[one-shot HSE06 on r2SCAN+rVV10 orbitals and geometries] suspended 12-cation-layer-thick TiO2 membrane cut parallel to the (110) plane of anatase (I41/amd), double-sided HF adsorption, 1 per side per 25 Å² cell (remark: not checked against measurements; these methods wrongly put other TiO2 phases below rutile): E_rel (refs. bulk P42/mnm rutile and free HF, 0 K) = -78.2 meV per cation, bulk energy of the corresponding polymorph with respect to rutile (P42/mnm) = -90.5 meV per cation